First-principles data

Within PBEsol, a (100)-oriented surface of Ca-Cu-Al compound CaCu₂Al₂ in P4/nmm (film thickness 6.2 Å) (remark: doubtful) is found to have a density of states within about 0.2 eV of the Fermi level of 0.524 states/eV per atom.
Within Stillinger-Weber (force field), CdHg2SeTe2 in Imm2 is found to have a lowest optical phonon at the zone centre (negative if imaginary) of 47.30 cm⁻¹.
Within ωB97X, Te₃Se₄ in C2/m (remark: doubtful) is found to have a calculated widest gap near the Fermi level of 4.405 eV and a calculated gap between filled and empty levels of 4.405 eV.
Within HSE06, the Ba-Ag-Zn compound BaAgZn₂ in R-3m (remark: doubtful: it includes the strain energy of another functional's geometry) is found to have a formation energy of -0.19 eV per atom.
A (0001)-oriented surface of vanadium nitride (V₃N₂) in R-3c (film thickness 9.4 Å) was studied in HSE06 (remark: doubtful: it includes the strain energy of another functional's geometry), where its surface energy equals 2.73 J/m².
ZrNi2 in Fd-3m was studied in r2SCAN+rVV10 (remark: doubtful: it includes the strain energy of another functional's geometry), where its formation energy equals -0.40 eV per atom.
Within PET-OMat-S (machine-learned potential), the point defect Ga_Si in SiBi₃S₆ in Cmc2₁ (1/4 substitution) is found to have a substitution energy of -0.66 eV.
Sn2SiGeS4Se4 in P1 was studied in BEEF-vdW (remark: doubtful: it includes the strain energy of another functional's geometry), where its energy of mixing from SnGeS2Se2 and SnSiS2Se2 in the Cm structure equals -0.315 meV/atom.
Within r2SCAN, GeSi₄ (001) in I4₁/amd (H-passivated thin film, t = 20.5 Å) is found to have a calculated smallest direct gap of 0.918 eV.
The point defect Cl_C (site 3 of 3) in tantalum niobium carbide (Ta₄Nb₂C₅) in C2/m (doped with 6.67% chlorine) was studied in MS0, where its density of states within about 0.4 eV of the Fermi level equals 0.314 states/eV per atom.
Within TPSS, YZr3Al8 in P3m1 (remark: doubtful: it includes the strain energy of another functional's geometry) is found to have a formation energy of -0.54 eV per atom.
W4Mn3Cr5Ge2Si2 in Fmm2 was studied in PBEsol, where its net magnetic moment equals 0.15 μB per atom.
Within vdW-DF-C09, a (110)-oriented surface of tantalum ruthenium silicide (TaRu₅Si₄) in P4/mmm (film thickness 4.1 Å) (remark: doubtful: it includes the strain energy of another functional's geometry) is found to have a surface energy of 2.62 J/m².
Within HSE06, Ga₆N₃P₂As in Pm is found to have a density of states within about 0.4 eV of the Fermi level of 0.012 states/eV per atom.
triclinic CuWO4 in P-1 was studied in GAM (remark: not the ground state), where its calculated widest gap near the Fermi level equals 1.576 eV and its calculated gap between filled and empty levels equals 0.000 eV. Experiment gives it a band gap of 2.25 eV.
Within r2SCAN, the point defect Sn_Ge in A15 V₃Ge (1/8 substitution) is found to have a density of states within about 0.4 eV of the Fermi level of 1.157 states/eV per atom.
Within r2SCAN, the point defect La_Ba in Ba₂OsHO₆ in Cm (1/10 substitution) (remark: not the ground state) is found to have a lattice constant a of 7.959 Å, a lattice constant b of 9.020 Å, a lattice constant c of 5.448 Å, a mean distance from the doped site to its 10 nearest neighbours of 2.689 Å and a change in volume per atom of -1.214 %.
Within PBEsol, CsRb₂K₂LiBi₂ in R-3m is found to have a formation energy of -0.40 eV per atom.
Within PBEsol+SOC, the point defect Pd_Nb in m-lanthanum niobate (1/4 substitution) is found to have a net spin moment of the cell of 0.965 μB, a largest spin moment on one atom of 0.298 μB and a largest orbital moment on one atom, in size of 0.012 μB.
The point defect V_Al⁰ (site 1 of 2) in barium ruthenium aluminum oxide (Ba₂RuAlO₆) in R-3m (40 atoms per supercell, pure elements as reference) was studied in r2SCAN (remark: not the ground state), where its formation energy equals 9.00 eV.
The (110) surface of IrCoCuAl in F-43m (6.2 Å film) was studied in HSE06, where its calculated band gap equals 0.00 eV.
Li substituting for Al in hcp Al in P63/mmc (1 in 36) was studied in optB88-vdW (remark: doubtful), where its density of states within about 0.4 eV of the Fermi level equals 0.374 states/eV per atom.
Within r2SCAN, Hf substituting for Sc in CaScSn6 in P4/mmm (1 in 4) is found to have a density of states within about 0.4 eV of the Fermi level of 0.438 states/eV per atom.
Within r2SCAN+SOC, Nb₄C₂SiSn in P-6m2 is found to have a density of states within about 0.4 eV of the Fermi level of 0.450 states/eV per atom.